Calculated properties

trigonal ordered W0.375Mo0.625N (P-3m1), at 12 GPa / DFT-r2SCAN / DOS near EF (about ±0.4 eV) 0.339 states/eV per atom
trigonal C1 Hf5 N5 Nb1 (P3m1), at 16 GPa / DFT-PBE / DOS near EF (about ±0.4 eV) 0.285 states/eV per atom
CoMnSSe (R3m) / DFT-r2SCAN / DOS near EF (about ±0.4 eV) 0.408 states/eV per atom / spin polarisation near the Fermi level 10.84 % / maximum atom-resolved spin moment 3.911 Bohr magnetons
tetragonal calcium palladium cobalt antimonide (CaPdCoSb2) (I-4m2), on the lattice of CaPdCoAs2 / DFT-r2SCAN / DOS near EF (about ±0.4 eV) 0.417 states/eV per atom / maximum atom-resolved spin moment 1.298 Bohr magnetons
cubic NiCo2S4 (nickel cobalt sulfide) (Fd-3m), -3.6% biaxial strain in the (110) plane / DFT-PBE / DOS near EF (about ±0.4 eV) 0.498 states/eV per atom
Zr4Fe6AlSb (P-3m1), no spin / LAK / DOS near EF (about ±0.4 eV) 1.395 states/eV per atom
trigonal ordered Ta0.5Nb0.5SiC2 (P3m1), P3m1 order with 10% unlike pairs / DFT-r2SCAN / DOS near EF (about ±0.4 eV) 0.257 states/eV per atom
CrHf4NbN6 (P-3m1), +2.4% uniaxial strain along [0001] / DFT-PBEsol / DOS near EF (about ±0.4 eV) 0.318 states/eV per atom / spin polarisation near the Fermi level -6.05 % / maximum atom-resolved spin moment 2.010 Bohr magnetons / uniaxial stress σ (positive in tension) 6.401 GPa
Ag12Sn3Sb (Pmm2) / DFT-r2SCAN / DOS near EF (about ±0.4 eV) 0.238 states/eV per atom
HfZr2Ta3N6 (Pmm2), +1% biaxial strain in the (010) plane / r²SCAN+SOC / DOS near EF (about ±0.4 eV) 0.347 states/eV per atom
trigonal ordered Hf0.25Zr0.25Ti0.5W2 (P3m1), -1.2% biaxial strain in the (0001) plane / DFT (LDA) / DOS near EF (about ±0.4 eV) 0.609 states/eV per atom
hexagonal niobium molybdenum sulfide (NbMo3S8) (P-6m2) / DFT (LDA) (remark: doubtful) / DOS near EF (about ±0.4 eV) 0.188 states/eV per atom